According to SOGGA, Mg2CrN3 in C2/c has a net magnetic moment μ of 0.17 μB/atom.
At the PBEsol+SOC level, tetragonal Ni$_{2}$Si$_{2}$U in P4/nmm (remark: not the ground state; doubtful) shows a net magnetic moment μ of 0.23 μB/atom.
At the r2SCAN meta-GGA level, UGeSe in I4/mmm (+1.5% uniaxial strain along [001], other dimensions held) shows a net magnetic moment μ of 0.70 μB/atom.
According to PBEsol+SOC, cubic CrFeMn$_{2}$ in Fm$\bar{3}$m (remark: doubtful) has a net magnetic moment μ of 1.04 μB/atom.
According to GGA-PBEsol, MnPt3Co2 in Pmm2 has a net magnetic moment μ of 1.31 μB/atom.
According to DFT-LDA, tetragonal Ge$_{2}$Ni$_{2}$Np in I4/mmm (remark: not the ground state) has a net magnetic moment μ of 0.71 μB/atom.
According to LDA (VWN), tetragonal Pd$_{2}$Si$_{2}$U in I4/mmm (+3.6% (001) biaxial strain) has a net magnetic moment μ of 0.00 μB/atom.
At the r2SCAN meta-GGA level, monoclinic CoFeNi$_{10}$Pd$_{4}$ in C2/m (ε_[010] = -0.5%, uniaxial) shows a net magnetic moment μ of 0.83 μB/atom.
At the rVV10 level, VS3 in P-1 (+4.5% shear strain between [100] and [010]) shows a net magnetic moment μ of 0.00 μB/atom.
At the HSE03 level, orthorhombic Mn$_{5}$Sn$_{6}$ in Immm (cell parameters taken from Mn$_{5}$Ga$_{6}$) shows a net magnetic moment μ of 1.16 μB/atom.
At the HSE06 hybrid DFT level, hexagonal Pd$_{3}$V in P6$_{3}$/mmc shows a net magnetic moment μ of 0.00 μB/atom.
According to GGA-PBEsol, MgV2O5 in Cmcm (+3.38% shear strain between [001] and [100]) has a net magnetic moment μ of 0.25 μB/atom.
At the r2SCAN-L level, rhombohedral Ag$_{2}$Al$_{2}$Co in R3m (FM spin arrangement) shows a net magnetic moment μ of 0.27 μB/atom.
At the GGA-PBEsol level, CoPt2 in I4/mmm (+1% biaxial strain in the (001) plane) shows a net magnetic moment μ of 0.87 μB/atom.
At the MS-B86bl level, orthorhombic Fe$_{2}$NiPd$_{3}$Pt$_{2}$ in Amm2 shows a net magnetic moment μ of 1.02 μB/atom.
At the HSE06 hybrid DFT level, tetragonal Co$_{2}$CrMoTi$_{4}$ in P4/mmm shows a net magnetic moment μ of 0.53 μB/atom.
According to r2SCAN meta-GGA, WMn2AlB4 in Pmmm has a net magnetic moment μ of 0.45 μB/atom.
At the GGA-PBEsol level, Mg2CrTaN4 in P2/m (-0.75% uniaxial strain along [100]) shows a net magnetic moment μ of 0.00 μB/atom.
According to GGA-PBEsol, tetragonal Fe$_{5}$Si$_{7}$ in I4mm (-3% biaxial strain parallel to (001), zero out-of-plane strain) has a net magnetic moment μ of 0.15 μB/atom.
According to GGA-PBEsol, tetragonal HgMnSeTe in P$\bar{4}$m2 (remark: not the ground state) has a net magnetic moment μ of 1.24 μB/atom.
According to r2SCAN meta-GGA, monoclinic CoNi$_{2}$ in C2/m has a net magnetic moment μ of 1.07 μB/atom.
According to HSE12s, tetragonal CoGa$_{2}$Ir in P4/mmm has a net magnetic moment μ of 0.30 μB/atom.
According to DFT-LDA, ZrMnGe in I4/mmm (+0.75% uniaxial strain along [001]) has a net magnetic moment μ of 0.39 μB/atom.
At the GGA-PBEsol level, monoclinic Co$_{5}$Cu in P2/m (+1.5% (010) biaxial strain) shows a net magnetic moment μ of 1.35 μB/atom.
At the GGA-PBEsol level, tetragonal Au$_{2}$Fe$_{3}$ in P4/mmm shows a net magnetic moment μ of 1.63 μB/atom.
At the PBEsol+U level, tetragonal AgAuEr in I4mm shows a net magnetic moment μ of 0.82 μB/atom.
At the GGA-PBEsol level, cubic AlFe$_{7}$ in Fm$\bar{3}$m shows a net magnetic moment μ of 1.83 μB/atom.
At the r2SCAN meta-GGA level, MnZn3Te4 in R3m (spins up-up-down) shows a net magnetic moment μ of 0.21 μB/atom.
According to r2SCAN+rVV10, hexagonal I$_{3}$Mn in P6$_{3}$/mcm (ferromagnetic alignment) has a net magnetic moment μ of 1.00 μB/atom.
According to r2SCAN meta-GGA, rhombohedral CoCuSrZn in R3m has a net magnetic moment μ of 0.39 μB/atom.
At the optB86b-vdW level, tetragonal CoNi$_{5}$ in P4/mmm shows a net magnetic moment μ of 0.77 μB/atom.
At the v2-sregTM level, Fe6PtPd in Fm-3m shows a net magnetic moment μ of 2.09 μB/atom.